Relaxed structures from a DFT study of interstitial O at the As core of the 30° Shockley partial in BAs (F-43m)

They can include metastable forms and reference structures, such as a clean host or a free molecule. Learned potentials proposed many of the starting structures, and made any amorphous part.

The defect in the dipole's cell (As288B288O), relaxed in r2SCAN:
577
Lattice="18.0959 -16.6167 0.8433 17.1672 16.6167 -0.6945 0 0 13.5337" pbc="T T T"
As 10.558 7.949 -0.262
B 10.563 5.852 -0.225
B 12.533 8.635 -0.165
B 24.259 8.64 -0.212
B 14.612 3.106 -0.06
As 14.542 5.179 -0.111
As 20.405 5.178 -0.092
B 16.494 5.866 -0.09
B 22.341 5.876 -0.137
As 16.469 7.936 -0.103
As 22.321 7.937 -0.148
B 18.422 8.621 -0.1
As 12.545 10.719 -0.146
As 18.42 10.688 -0.078
B 14.522 11.397 -0.085
B 20.368 11.37 -0.099
As 18.521 2.413 -0.018
B 20.453 3.109 -0.045
As 20.382 13.434 -0.049
As 14.566 13.472 -0.018
B 16.539 14.164 0.005
As 16.67 -0.352 0.091
B 12.803 0.336 0.084
B 18.599 0.341 0.069
B 22.657 -2.409 0.225
As 10.899 -0.381 0.162
B 10.938 -2.464 0.259
As 24.711 -5.858 0.381
B 9.047 -5.288 0.405
As 9.045 -3.263 0.404
As 26.686 -3.02 0.423
As 7.089 -5.933 0.497
B 26.683 -5.133 0.473
B 5.149 -2.51 0.587
As 5.162 -0.432 0.69
B 28.705 -2.375 0.774
B 3.301 0.335 0.805
As 34.759 -0.358 0.965
B 32.846 0.352 1.015
As 3.488 2.423 0.98
B 5.489 3.131 1.002
As 5.591 5.198 1.148
As 28.849 -0.295 1.155
B 29.11 3.187 1.294
As 29.136 5.237 1.322
B 7.594 5.84 1.333
B 25.253 5.915 1.443
As 25.24 7.963 1.45
B 9.572 8.656 1.396
As 9.758 2.394 1.499
As 27.178 2.523 1.487
As 11.59 5.18 1.501
As 23.325 5.195 1.541
As 13.527 7.95 1.543
As 21.441 2.42 1.647
B 11.687 3.106 1.556
B 23.364 3.128 1.583
As 17.481 5.175 1.612
B 13.549 5.874 1.562
B 19.425 5.865 1.6
As 19.4 7.932 1.588
B 15.489 8.632 1.584
B 21.346 8.621 1.556
As 15.494 10.706 1.609
As 21.34 10.682 1.574
B 17.456 11.39 1.625
As 8.049 -0.503 1.745
B 21.536 0.348 1.73
As 15.598 2.414 1.664
B 17.537 3.105 1.661
As 17.489 13.463 1.686
B 19.446 14.151 1.675
As 15.778 -14.173 1.85
B 17.731 -13.473 1.836
As 13.756 -0.357 1.807
As 19.605 -0.35 1.762
As 25.397 -0.296 1.753
B 9.901 0.339 1.817
B 15.687 0.343 1.773
As 17.789 -11.402 1.902
B 19.752 -10.713 1.918
As 19.775 -8.637 1.947
B 15.863 -7.943 1.945
As 15.85 -5.875 1.934
B 17.797 -5.184 1.922
As 17.755 -3.114 1.874
B 13.841 -2.429 1.889
B 19.699 -2.422 1.871
B 13.91 -10.695 1.957
As 13.917 -8.633 1.976
B 21.741 -7.95 1.988
As 21.737 -5.872 1.973
B 11.945 -5.204 1.992
B 23.7 -5.176 2.037
As 11.914 -3.136 1.952
As 23.668 -3.095 1.966
B 25.62 -2.359 2.023
As 25.698 -8.671 2.146
B 10.022 -7.974 2.078
As 10.014 -5.923 2.085
B 8.052 -2.53 2.08
As 27.678 -5.858 2.21
B 6.117 -5.251 2.211
As 6.118 -3.198 2.245
B 27.165 0.571 2.174
B 29.664 -5.194 2.378
B 6.171 0.223 2.355
As 29.703 -3.114 2.45
B 31.705 -2.441 2.526
As 2.359 -0.371 2.496
B 0.446 0.345 2.545
As 31.896 -0.355 2.694
As 6.122 2.246 2.709
B 30.021 0.35 2.775
As 30.074 2.454 2.926
B 28.167 5.926 3.035
B 26.207 3.288 3.139
As 8.621 5.135 3.082
As 26.207 5.292 3.132
As 10.57 7.956 3.124
B 8.87 3.023 3.216
B 10.584 5.866 3.162
B 22.348 5.875 3.245
As 22.324 7.937 3.235
B 12.539 8.645 3.221
B 24.268 8.631 3.17
As 12.546 10.726 3.241
As 12.667 2.411 3.323
As 24.328 2.458 3.279
B 14.608 3.106 3.335
B 20.46 3.108 3.337
As 14.543 5.18 3.276
As 20.41 5.177 3.291
B 16.495 5.867 3.295
As 16.471 7.938 3.28
B 18.424 8.624 3.284
As 18.425 10.693 3.305
B 14.521 11.402 3.304
B 20.377 11.377 3.285
As 20.401 13.444 3.34
B 18.621 0.342 3.448
B 24.362 0.367 3.392
O 7.759 2.196 3.365
As 18.528 2.414 3.365
As 14.56 13.476 3.373
B 16.532 14.166 3.396
As 18.672 -14.179 3.517
B 20.639 -13.481 3.542
As 16.689 -0.351 3.47
As 22.479 -0.338 3.46
B 12.753 0.339 3.486
B 14.839 -13.463 3.572
As 14.874 -11.394 3.627
As 20.72 -11.406 3.61
B 16.824 -10.706 3.607
As 16.839 -8.635 3.631
B 18.793 -7.947 3.635
As 18.783 -5.875 3.624
B 14.869 -5.187 3.626
B 20.738 -5.186 3.645
As 14.83 -3.119 3.581
As 20.695 -3.114 3.589
B 10.926 -2.447 3.644
B 16.766 -2.422 3.554
B 22.642 -2.409 3.611
As 10.814 -0.38 3.558
B 22.697 -10.723 3.669
As 11.003 -8.646 3.744
As 22.729 -8.64 3.695
B 12.943 -7.946 3.68
As 12.931 -5.885 3.671
B 24.706 -7.958 3.798
As 24.712 -5.86 3.763
B 9.025 -5.225 3.787
As 9.009 -3.152 3.784
As 26.701 -3.034 3.8
As 7.089 -5.928 3.88
B 26.688 -5.141 3.854
B 5.184 -2.506 3.994
B 27.226 0.566 3.997
B 28.733 -2.393 4.136
As 5.291 -0.436 4.107
B 3.374 0.327 4.188
As 34.735 -0.357 4.38
As 28.982 -0.319 4.415
B 32.816 0.351 4.43
As 3.455 2.421 4.408
B 5.414 3.103 4.455
As 5.58 5.181 4.518
B 29.129 3.196 4.645
As 27.211 2.515 4.717
As 29.142 5.241 4.695
B 7.585 5.842 4.703
B 9.568 8.657 4.778
As 11.6 5.18 4.897
As 23.322 5.196 4.933
B 25.251 5.918 4.855
As 13.531 7.951 4.928
As 25.24 7.965 4.852
B 21.346 8.62 4.94
As 25.525 -0.281 5.013
As 9.83 2.391 4.987
As 21.437 2.421 5.04
B 11.732 3.106 5.02
B 17.54 3.106 5.046
B 23.358 3.13 4.974
As 17.483 5.176 4.996
B 13.555 5.877 4.951
B 19.426 5.865 4.983
As 19.401 7.932 4.971
B 15.493 8.633 4.969
As 15.498 10.705 4.991
As 21.341 10.681 4.96
B 17.459 11.39 5.008
B 15.699 0.342 5.144
B 21.517 0.348 5.139
As 15.603 2.414 5.052
As 17.495 13.462 5.067
B 19.451 14.154 5.057
As 15.771 -14.173 5.245
B 17.728 -13.474 5.234
As 13.775 -0.359 5.173
As 19.594 -0.35 5.166
As 17.786 -11.401 5.29
B 13.914 -10.692 5.337
B 19.749 -10.712 5.306
As 19.775 -8.636 5.331
B 15.864 -7.942 5.329
As 15.85 -5.875 5.319
B 17.796 -5.184 5.307
As 11.919 -3.139 5.326
As 17.753 -3.114 5.26
As 23.681 -3.084 5.344
B 13.845 -2.43 5.266
B 19.696 -2.422 5.258
B 9.849 0.322 5.268
As 13.919 -8.631 5.359
B 10.023 -7.974 5.449
B 21.742 -7.949 5.373
As 10.016 -5.925 5.446
As 21.74 -5.869 5.356
B 11.948 -5.206 5.368
B 23.707 -5.169 5.417
B 25.645 -2.347 5.386
As 25.692 -8.671 5.525
B 8.049 -2.543 5.543
As 27.674 -5.857 5.596
B 6.117 -5.259 5.601
As 6.12 -3.21 5.65
B 29.657 -5.188 5.767
As 29.689 -3.103 5.847
B 6.231 0.331 5.825
B 31.686 -2.434 5.918
As 8.05 -0.53 5.896
As 2.388 -0.371 5.867
B 0.476 0.348 5.918
As 31.797 -0.342 6.11
As 6.528 2.393 6.1
B 29.849 0.384 6.198
As 30.024 2.466 6.317
As 8.585 5.141 6.446
B 28.172 5.914 6.417
B 8.607 3.041 6.473
B 26.269 3.118 6.51
As 26.242 5.202 6.508
B 10.567 5.857 6.541
As 10.56 7.951 6.504
B 22.342 5.876 6.63
As 22.322 7.937 6.62
B 12.535 8.637 6.602
B 24.261 8.639 6.555
As 12.546 10.72 6.621
B 24.513 0.38 6.739
As 12.704 2.41 6.728
As 24.35 2.44 6.654
B 14.63 3.11 6.738
B 20.454 3.109 6.723
As 14.549 5.182 6.664
As 20.405 5.178 6.676
B 16.499 5.87 6.681
As 16.473 7.94 6.665
B 18.426 8.626 6.668
As 18.427 10.696 6.69
B 14.522 11.398 6.683
B 20.378 11.382 6.67
As 20.4 13.452 6.723
As 22.561 -0.339 6.82
B 18.6 0.341 6.837
As 18.522 2.413 6.753
As 14.565 13.473 6.75
B 16.539 14.165 6.774
As 18.675 -14.178 6.915
B 20.63 -13.479 6.949
B 16.761 -2.424 6.939
As 10.926 -0.388 6.931
As 16.671 -0.353 6.859
B 12.822 0.335 6.857
B 14.815 -13.469 6.962
As 14.865 -11.397 7.013
As 20.722 -11.406 6.997
B 16.819 -10.707 6.993
As 16.838 -8.636 7.016
B 18.794 -7.946 7.019
As 18.785 -5.874 7.007
B 14.865 -5.188 7.011
B 20.742 -5.184 7.028
As 14.824 -3.119 6.967
As 20.703 -3.11 6.97
B 10.948 -2.469 7.028
B 22.656 -2.409 6.991
B 22.705 -10.73 7.052
As 10.997 -8.645 7.127
As 22.73 -8.644 7.079
B 12.94 -7.949 7.063
As 12.925 -5.886 7.055
As 24.709 -5.857 7.147
B 24.706 -7.955 7.18
B 9.052 -5.294 7.166
B 26.682 -5.133 7.239
As 9.055 -3.272 7.16
As 26.686 -3.02 7.189
As 7.093 -5.935 7.264
B 5.173 -2.473 7.369
B 28.704 -2.375 7.541
As 5.225 -0.37 7.492
B 3.337 0.348 7.585
As 34.758 -0.358 7.739
B 32.845 0.353 7.786
As 3.54 2.432 7.764
B 5.559 3.106 7.812
As 28.847 -0.295 7.922
As 5.597 5.185 7.91
B 29.108 3.188 8.062
As 29.135 5.237 8.089
B 7.585 5.853 8.086
B 25.254 5.914 8.21
As 25.241 7.961 8.216
B 9.569 8.66 8.16
As 9.66 2.366 8.275
As 27.177 2.524 8.253
B 11.629 3.093 8.343
B 23.365 3.127 8.35
As 11.576 5.171 8.27
As 23.326 5.194 8.308
B 13.541 5.868 8.331
As 13.522 7.946 8.31
B 21.347 8.621 8.324
As 21.343 10.683 8.341
As 15.607 2.414 8.446
As 21.443 2.42 8.414
B 17.543 3.105 8.437
As 17.483 5.176 8.382
B 19.427 5.866 8.369
As 19.402 7.933 8.355
B 15.487 8.63 8.352
As 15.494 10.705 8.375
B 17.457 11.392 8.392
B 19.451 14.16 8.441
As 8.095 -0.557 8.501
As 19.606 -0.351 8.53
As 25.396 -0.296 8.52
B 15.691 0.341 8.545
B 21.537 0.348 8.497
As 17.493 13.465 8.452
As 15.774 -14.172 8.625
B 17.726 -13.473 8.617
As 17.755 -3.115 8.642
B 19.699 -2.422 8.638
As 13.761 -0.362 8.581
B 9.91 0.314 8.581
As 17.788 -11.401 8.673
B 13.909 -10.695 8.724
B 19.752 -10.711 8.69
As 13.917 -8.633 8.743
As 19.775 -8.637 8.716
B 15.863 -7.942 8.712
As 15.85 -5.875 8.701
As 21.737 -5.873 8.74
B 17.797 -5.185 8.69
As 11.918 -3.142 8.721
As 23.667 -3.095 8.733
B 13.844 -2.432 8.658
B 10.023 -7.975 8.844
B 21.741 -7.952 8.756
B 11.947 -5.208 8.76
B 23.7 -5.175 8.803
B 8.068 -2.563 8.842
B 25.619 -2.359 8.789
As 25.696 -8.664 8.907
As 10.015 -5.925 8.852
B 27.163 0.571 8.941
As 27.677 -5.856 8.976
B 6.119 -5.253 8.978
As 6.128 -3.2 9.011
B 29.663 -5.194 9.144
As 29.701 -3.114 9.217
B 6.343 0.318 9.162
B 31.703 -2.441 9.293
As 2.376 -0.363 9.26
B 0.456 0.348 9.312
As 31.892 -0.355 9.461
B 30.019 0.35 9.542
As 6.557 2.385 9.512
As 30.07 2.455 9.695
As 8.583 5.137 9.827
B 28.166 5.927 9.803
B 8.585 3.028 9.867
B 26.207 3.288 9.906
As 26.207 5.292 9.899
B 10.561 5.852 9.924
As 10.557 7.95 9.888
B 24.268 8.627 9.937
As 24.328 2.458 10.046
As 14.535 5.176 10.043
B 22.349 5.874 10.012
As 16.469 7.937 10.047
As 22.325 7.936 10.002
B 12.531 8.637 9.987
As 12.542 10.722 10.008
As 12.632 2.402 10.084
As 18.535 2.413 10.134
B 14.589 3.103 10.104
B 20.465 3.107 10.105
As 20.412 5.176 10.058
B 16.491 5.865 10.062
B 18.424 8.624 10.05
As 18.427 10.696 10.071
B 14.518 11.398 10.07
B 20.381 11.383 10.05
As 14.558 13.474 10.139
As 20.411 13.455 10.101
As 16.69 -0.353 10.24
As 22.479 -0.339 10.227
B 18.623 0.341 10.216
B 24.362 0.367 10.159
B 16.53 14.165 10.16
As 18.692 -14.178 10.287
B 14.834 -13.462 10.341
B 20.673 -13.479 10.308
B 16.767 -2.424 10.322
As 10.81 -0.39 10.33
B 12.746 0.333 10.255
As 14.873 -11.393 10.395
As 20.73 -11.406 10.378
B 16.823 -10.703 10.375
B 22.71 -10.729 10.437
As 16.838 -8.633 10.399
B 12.943 -7.947 10.448
B 18.793 -7.945 10.402
As 12.931 -5.886 10.44
As 18.783 -5.874 10.391
B 14.87 -5.188 10.394
B 20.738 -5.186 10.412
As 14.831 -3.121 10.35
As 20.696 -3.114 10.356
B 10.926 -2.455 10.413
B 22.642 -2.409 10.379
As 11.002 -8.645 10.512
As 22.733 -8.643 10.463
As 24.713 -5.858 10.53
B 24.708 -7.955 10.564
As 7.089 -5.934 10.646
B 9.026 -5.232 10.557
B 26.688 -5.139 10.62
As 9.011 -3.164 10.556
As 26.7 -3.033 10.566
B 5.2 -2.481 10.748
As 5.333 -0.393 10.85
B 27.225 0.566 10.765
B 28.732 -2.392 10.903
B 3.402 0.338 10.939
As 34.734 -0.357 11.14
As 3.552 2.424 11.139
As 28.981 -0.319 11.182
B 32.815 0.352 11.194
B 5.557 3.102 11.204
As 5.6 5.185 11.295
B 29.127 3.196 11.412
As 27.21 2.515 11.484
As 29.141 5.241 11.463
B 7.587 5.851 11.471
B 9.568 8.66 11.545
B 25.252 5.918 11.623
As 25.24 7.965 11.62
As 9.629 2.357 11.67
B 11.61 3.083 11.729
B 23.36 3.13 11.742
As 11.567 5.164 11.653
As 23.323 5.196 11.701
B 13.536 5.862 11.713
B 19.425 5.864 11.748
As 13.52 7.941 11.693
As 19.399 7.93 11.737
B 15.486 8.626 11.734
B 21.344 8.617 11.705
As 21.337 10.676 11.725
As 25.524 -0.281 11.78
As 15.601 2.413 11.81
As 21.439 2.421 11.807
B 17.539 3.104 11.808
As 17.481 5.174 11.761
As 15.494 10.7 11.757
B 17.457 11.388 11.773
As 17.493 13.461 11.829
B 19.45 14.153 11.815
As 13.769 -0.36 11.941
As 19.595 -0.351 11.933
B 15.695 0.341 11.911
B 21.518 0.348 11.906
As 15.772 -14.173 12.008
B 17.731 -13.472 11.992
As 17.753 -3.115 12.028
B 13.844 -2.431 12.034
B 19.697 -2.422 12.025
B 9.795 0.303 12.022
As 17.789 -11.4 12.055
B 13.913 -10.691 12.104
B 19.754 -10.71 12.07
As 13.918 -8.631 12.127
As 19.777 -8.635 12.097
B 15.864 -7.941 12.096
B 21.744 -7.948 12.138
As 15.85 -5.875 12.087
As 21.741 -5.868 12.122
B 11.947 -5.206 12.137
B 17.796 -5.184 12.075
As 11.916 -3.14 12.096
As 23.681 -3.084 12.111
B 10.022 -7.973 12.219
As 10.015 -5.923 12.218
B 23.708 -5.169 12.185
B 25.645 -2.346 12.153
As 25.697 -8.665 12.291
B 8.036 -2.558 12.316
As 27.674 -5.855 12.363
B 6.112 -5.265 12.362
As 6.111 -3.221 12.406
B 29.657 -5.188 12.534
As 29.69 -3.103 12.613
As 2.384 -0.368 12.612
B 6.212 0.322 12.606
B 31.686 -2.434 12.684
As 8.022 -0.554 12.684
B 0.474 0.348 12.671
As 31.797 -0.342 12.874
As 6.527 2.385 12.914
B 29.849 0.384 12.964
As 30.024 2.466 13.083
As 8.581 5.139 13.216
B 28.172 5.914 13.184
B 8.583 3.039 13.271
B 26.269 3.119 13.278
As 26.242 5.202 13.275
As 12.675 2.407 13.45
As 24.351 2.44 13.422
B 24.513 0.38 13.507
As 22.562 -0.339 13.588
As 18.689 -14.178 13.659
B 14.815 -13.469 13.725
B 20.656 -13.477 13.67
As 14.824 -3.119 13.734
As 20.703 -3.109 13.737
B 16.76 -2.423 13.706
As 14.866 -11.397 13.778
As 20.729 -11.404 13.757
B 16.82 -10.707 13.757
B 22.71 -10.724 13.818
As 16.838 -8.636 13.782
As 22.732 -8.64 13.845
B 12.939 -7.949 13.831
B 18.794 -7.946 13.785
As 12.924 -5.885 13.823
As 18.786 -5.874 13.774
B 14.864 -5.187 13.778
B 20.742 -5.183 13.794
As 10.997 -8.645 13.895
B 24.709 -7.957 13.949
